Calculated properties

A Ga atom (bonded to 4 O; 3.70 Å from the defect) at an O vacancy holding two H (charge 0; as two H on metals; the missing O was bonded to 1 In, 1 Ga and 1 Zn; nearest metals Ga at 2.0 Å, Zn at 2.2 Å, In at 2.2 Å, Ga at 3.0 Å and Zn at 3.7 Å) in low-density amorphous InGaZnO$_{4}$ (4.75 g/cm³) was studied in LAK on r2SCAN geometries (remark: such values missed their lab check; a learned potential made the glass), where its ⁷¹Ga quadrupolar coupling constant C_Q equals -12.3 MHz.
Within r2SCAN on HSE06 geometries, Al on Si's site next to C on Si's site in alpha-quartz SiO2 (P3221) (charge +1, spin 1, about C1 symmetry) is found to have a sum of Al atomic spin populations of -0.01 electrons, a sum of C atomic spin populations of 0.00 electrons, a sum of O atomic spin populations of 2.04 electrons and a sum of Si atomic spin populations of -0.03 electrons.